[r2SCAN] Ti7C in P-3m1: magnetization M = 0.00 μB/atom